Simulation summary

BaRhAgAs2 in I-4m2 | PBE | lattice constant a: 4.430 Å | ρ_calc: 7.205 g/cm³ | mean nearest-neighbour distance: 2.769 Å | shortest As nearest-neighbour distance: 2.582 Å | longest As bond length in the first coordination shell: 2.582 Å
CsSnClI2 in Pmmm, orthorhombic | PBEsol | calculated lowest direct band-gap energy E_dir: 1.595 eV
FeCoNi in Imm2, +2% uniaxial strain along [100] | MEAM (force field) | ΔE vs. the undeformed cell: 2.505 meV/atom | uniaxial stress (tension positive): 3.407 GPa
ordered TiVSi1.5Sn0.5 in Pm, monoclinic | PBE | cell volume per atom: 15.5 Å3/atom
CsCdF3 in Pm-3m, cubic | LAK | cell volume per atom: 18.3 Å3/atom
Li2Ge5 in P4/mbm | PET-OMAD-S (machine-learned potential) | ΔE_f: -0.12 eV atom⁻¹
CdFeTe2 in P-4m2, tetragonal, (001) biaxial strain, ε = +3% | PBEsol (remark: doubtful) | DOS near E_F (about ±0.4 eV): 0.733 states/eV per atom
BiSbSTe2 in R3m | PET-MAD-S 1.6+D3(BJ) (machine-learned potential) | modulus of rigidity (Hill average): 17.88 GPa | VRH Young's modulus: 44.44 GPa | elastic modulus C11: 75.41 GPa | elastic modulus C12: 21.06 GPa | elastic modulus C13: 17.84 GPa | elastic modulus C33: 27.34 GPa
WCrSe6 in P4/mmm, tetragonal | PBE | DOS near E_F (about ±0.2 eV): 0.949 states/eV per atom | spin polarization around the Fermi energy: 39.68 % | largest atomic spin magnetic moment: 2.557 Bohr magnetons
VI2 in P-3m1, trigonal | PBE+U | largest atomic spin magnetic moment: 2.639 Bohr magnetons
Cu2Ag5In3 in Pm, monoclinic | LDA | DOS near E_F (about ±0.2 eV): 0.329 states/eV per atom
La2NiLiSb4 in P-4m2, tetragonal | PBE | cell volume per atom: 25.2 Å3/atom
SiGe2N4 in P21/m, +3% biaxial strain in the (010) plane | PBEsol | lattice constant a: 8.115 Å | unit cell dimension b: 2.988 Å | c-axis length: 8.148 Å | ρ_calc: 4.434 g/cm³ | mean nearest-neighbour distance: 1.801 Å | shortest Ge nearest-neighbour distance: 1.841 Å
C2Si in P3m1 | PBEsol | Debye temperature from elastic constants: 1263 K
SrAg4Bi2 in R-3m | SevenNet-l3i5 (machine-learned potential) | ΔE_f: -0.20 eV atom⁻¹
RuFe3Sn4 in R3, rhombohedral | PBE | magnetization M: 0.64 μB per atom